First-principles data

1. an uncharged 180° domain wall in an SnS-type monolayer of PbSnSe2 (Sn and Se above, Pb and Se below), started between two rows, two walls per 6 cells: r²SCAN+rVV10 (remark: not checked against measurements; the wall may be at a saddle, and functionals differ widely) wall energy (negative if stripes are preferred) 13.81 meV/Å, peak polar displacement between the walls as a share of the uniform layer's 0.70